Q: What does r2SCAN give for Ca₄Al₃Sn (Pmm2) (remark: metallic, and in good metals electrons carry most of the heat)?
A: The bulk over shear modulus is 1.51, the longitudinal sound speed is 5.31 km/s, the transverse sound speed is 3.15 km/s, the mean sound speed is 3.49 km/s, the Debye temperature is 338 K and the minimum lattice thermal conductivity is 0.68 W/(m K).

Q: What does r2SCAN give for Sc₃Zr₂ (C2/m) (remark: metallic, and in good metals electrons carry most of the heat)?
A: The bulk over shear modulus is 1.70, the longitudinal sound speed is 5.25 km/s, the transverse sound speed is 3.01 km/s, the mean sound speed is 3.35 km/s, the Debye temperature is 344 K and the minimum lattice thermal conductivity is 0.75 W/(m K).

Task: estimate the r2SCAN+rVV10 result for C10H12S4 (P-1).
Answer: bulk over shear modulus 1.73, longitudinal sound speed 3.84 km/s, transverse sound speed 2.19 km/s, mean sound speed 2.44 km/s, Debye temperature 332 K and minimum lattice thermal conductivity 0.96 W/(m K)

Q: What does r2SCAN give for Y₈CoCu₂ (C2/m) (remark: metallic, and in good metals electrons carry most of the heat)?
A: The bulk over shear modulus is 2.17, the longitudinal sound speed is 4.00 km/s, the transverse sound speed is 2.14 km/s, the mean sound speed is 2.39 km/s, the Debye temperature is 241 K and the minimum lattice thermal conductivity is 0.53 W/(m K).

Q: What does r2SCAN give for SrNi₅ (P6/mmm) (remark: metallic, and in good metals electrons carry most of the heat)?
A: The bulk over shear modulus is 2.11, the longitudinal sound speed is 5.26 km/s, the transverse sound speed is 2.83 km/s, the mean sound speed is 3.16 km/s, the Debye temperature is 389 K and the minimum lattice thermal conductivity is 1.0 W/(m K).

Task: estimate the r2SCAN result for Ta₆VMo (I4/mmm) (remark: metallic, and in good metals electrons carry most of the heat).
Answer: bulk over shear modulus 2.72, longitudinal sound speed 4.48 km/s, transverse sound speed 2.22 km/s, mean sound speed 2.49 km/s, Debye temperature 287 K and minimum lattice thermal conductivity 0.74 W/(m K)

Task: estimate the r2SCAN result for Nb₄Ru₅Pt (C2/m) (remark: metallic, and in good metals electrons carry most of the heat).
Answer: bulk over shear modulus 2.60, longitudinal sound speed 5.81 km/s, transverse sound speed 2.93 km/s, mean sound speed 3.29 km/s, Debye temperature 392 K and minimum lattice thermal conductivity 1.0 W/(m K)

Q: What does r2SCAN give for La₂Pd₃Ga₄Al (P4̄m2) (remark: metallic, and in good metals electrons carry most of the heat)?
A: The bulk over shear modulus is 3.72, the longitudinal sound speed is 4.26 km/s, the transverse sound speed is 1.90 km/s, the mean sound speed is 2.14 km/s, the Debye temperature is 236 K and the minimum lattice thermal conductivity is 0.61 W/(m K).

Task: estimate the r2SCAN result for Fe2Rh5Ir (I4/mmm) (remark: metallic, and in good metals electrons carry most of the heat).
Answer: bulk over shear modulus 1.95, longitudinal sound speed 5.85 km/s, transverse sound speed 3.23 km/s, mean sound speed 3.60 km/s, Debye temperature 450 K and minimum lattice thermal conductivity 1.2 W/(m K)

Task: estimate the r2SCAN result for Sc₅Sn₃S (P6₃/mcm) (remark: metallic, and in good metals electrons carry most of the heat).
Answer: bulk over shear modulus 1.36, longitudinal sound speed 5.61 km/s, transverse sound speed 3.42 km/s, mean sound speed 3.77 km/s, Debye temperature 403 K and minimum lattice thermal conductivity 0.89 W/(m K)

Q: What does r2SCAN give for Na₆Cu₉(PO₄)₈ (P1̄)?
A: The bulk over shear modulus is 1.80, the longitudinal sound speed is 5.48 km/s, the transverse sound speed is 3.10 km/s, the mean sound speed is 3.45 km/s, the Debye temperature is 456 K and the minimum lattice thermal conductivity is 1.3 W/(m K).

Q: What does r2SCAN give for Mg₅Pd₄Ga (P4/mmm) (remark: metallic, and in good metals electrons carry most of the heat)?
A: The bulk over shear modulus is 3.20, the longitudinal sound speed is 4.49 km/s, the transverse sound speed is 2.11 km/s, the mean sound speed is 2.37 km/s, the Debye temperature is 279 K and the minimum lattice thermal conductivity is 0.76 W/(m K).

Task: estimate the r2SCAN result for melilite-type La₂Be₂GeO₇.
Answer: bulk over shear modulus 2.01, longitudinal sound speed 6.80 km/s, transverse sound speed 3.72 km/s, mean sound speed 4.15 km/s, Debye temperature 537 K and minimum lattice thermal conductivity 1.5 W/(m K)

Task: estimate the r2SCAN result for cubic Laves phase CaIr₂ (remark: metallic, and in good metals electrons carry most of the heat).
Answer: bulk over shear modulus 2.47, longitudinal sound speed 4.59 km/s, transverse sound speed 2.35 km/s, mean sound speed 2.63 km/s, Debye temperature 300 K and minimum lattice thermal conductivity 0.76 W/(m K)

Q: What does r2SCAN give for TaRh₈ (I4/mmm) (remark: metallic, and in good metals electrons carry most of the heat)?
A: The bulk over shear modulus is 1.84, the longitudinal sound speed is 6.02 km/s, the transverse sound speed is 3.38 km/s, the mean sound speed is 3.76 km/s, the Debye temperature is 464 K and the minimum lattice thermal conductivity is 1.2 W/(m K).

Q: What does r2SCAN+rVV10 give for DBTTF (Cc)?
A: The bulk over shear modulus is 1.96, the longitudinal sound speed is 3.45 km/s, the transverse sound speed is 1.90 km/s, the mean sound speed is 2.12 km/s, the Debye temperature is 277 K and the minimum lattice thermal conductivity is 0.78 W/(m K).